Simulation summary

We ran GGA-PBE on In3GaP4 (R3m) (-1% uniaxial strain along [0001]) and found that its average transverse strain is 0.229 %. We ran GGA-PBEsol on tetragonal Fe2PtNi5 (P4/mmm, #123) (-0.5% [001] uniaxial strain) and found that its average transverse strain is 0.185 %. We ran GGA-PBEsol on tetragonal Pb2GaSbO6 (P4/mmm, #123) (+2.25% [110] uniaxial strain) and found that its average transverse strain is -0.581 %. When tetragonal Mn2CoPd (P4/mmm, #123) (-1% [001] uniaxial strain) is calculated with GGA-PBEsol, the average transverse strain is 0.375 %. We ran GGA-PBEsol on hexagonal W2Mn3Si (P63/mmc, #194) (-1.2% [0001] uniaxial strain) and found that its average transverse strain is 0.317 %. When trigonal Ge5Si2C (P3m1, #156) (+1.5% [11-20] uniaxial strain) is calculated with GGA-PBEsol, the average transverse strain is -0.331 %. We ran r²SCAN+D3(BJ) on trigonal Mg3H4O5 (P-3m1, #164) (-2% [1-100] uniaxial strain) and found that its average transverse strain is 0.415 %. We ran GGA-PBE on rhombohedral Hf3ZrCN3 (R3m, #160) (-1% [0001] uniaxial strain) and found that its average transverse strain is 0.261 %. When rhombohedral CuInO3 (R3m, #160) (-0.8% [0001] uniaxial strain) is calculated with GGA-PBEsol, the average transverse strain is 0.307 %. When hexagonal WMoCo6 (P-6m2, #187) (-1% [0001] uniaxial strain) is calculated with GGA-PBE, the average transverse strain is 0.241 %. When trigonal Sc2Ge2Te5 (P-3m1, #164) (-0.5% [1-100] uniaxial strain) is calculated with rev-vdW-DF2, the average transverse strain is 0.117 %. When trigonal lanthanum oxyselenide (P-3m1, #164) (-2% [0001] uniaxial strain) is calculated with GGA-PBEsol, the average transverse strain is 0.619 %. We ran GGA-PBEsol on rhombohedral Al2InGaO6 (R3, #146) (+0.8% [11-20] uniaxial strain) and found that its average transverse strain is -0.227 %. We ran GGA-PBEsol on trigonal Mn2NiO3 (P-3m1, #164) (-0.8% [0001] uniaxial strain) (remark: doubtful) and found that its average transverse strain is -0.067 %. We ran GGA-PBE on CuAu-ordered Ga2AsSb (P-4m2) (+1% uniaxial strain along [001]) and found that its average transverse strain is -0.292 %. We ran GGA-PBEsol on SnSi3 (R3m) (-1.5% uniaxial strain along [0001]) and found that its average transverse strain is 0.308 %. We ran GGA-PBE on hexagonal ZrZnP (P-62m, #189) (+1.2% [0001] uniaxial strain) and found that its average transverse strain is -0.405 %. We ran GGA-PBEsol on tetragonal ScInN2 (P4/mmm, #123) (+0.75% [001] uniaxial strain) and found that its average transverse strain is -0.201 %. We ran PBE+D3(BJ) on trigonal HfSSe (P3m1, #156) (-1.5% [0001] uniaxial strain) and found that its average transverse strain is 0.099 %. We ran PBE+D3(BJ) on trigonal In3GaSe4 (P3m1, #156) (-1% [11-20] uniaxial strain) and found that its average transverse strain is 0.242 %. We ran PBE+D3(BJ) on rhombohedral BiSbSeTe2 (R3m, #160) (-2.4% [0001] uniaxial strain) and found that its average transverse strain is 0.705 %. We ran PBE+D3(BJ) on In8Te3Se3S2 (P3m1) (+1.2% uniaxial strain along [1-100]) and found that its average transverse strain is -0.312 %. We ran PBE+D3(BJ) on Mo3ReS6Se2 (P-6m2) (+1.5% uniaxial strain along [1-100]) and found that its average transverse strain is -0.296 %. We ran GGA-PBEsol on hexagonal hafnium diboride (-1.5% [0001] uniaxial strain) and found that its average transverse strain is 0.303 %. We ran PBE+D3(BJ) on trigonal GeSSe (P3m1, #156) (+1% [11-20] uniaxial strain) and found that its average transverse strain is -0.357 %. When trigonal Pt3S2Se4 (P-3m1, #164) (+1.5% [11-20] uniaxial strain) is calculated with PBE+D3(BJ), the average transverse strain is -0.585 %. We ran GGA-PBEsol on rhombohedral CoPd (R-3m, #166) (-1% [0001] uniaxial strain) and found that its average transverse strain is 0.246 %. When wurtzite magnesium telluride (+2% [1-100] uniaxial strain) is calculated with GGA-PBEsol, the average transverse strain is -0.712 %. We ran GGA-PBE on MgSnAs2 (R3m) (-1.5% uniaxial strain along [0001]) and found that its average transverse strain is 0.302 %. We ran GGA-PBE on trigonal SrCaCu2Sb2 (P-3m1, #164) (+1% [0001] uniaxial strain) and found that its average transverse strain is -0.160 %. We ran PBE+D3(BJ) on trigonal HfTiSSe3 (P3m1, #156) (+0.75% [11-20] uniaxial strain) and found that its average transverse strain is -0.137 %. When chalcopyrite CuInSe2 (I-42d) (-1% uniaxial strain along [001]) is calculated with GGA-PBE (remark: doubtful), the average transverse strain is 0.363 %.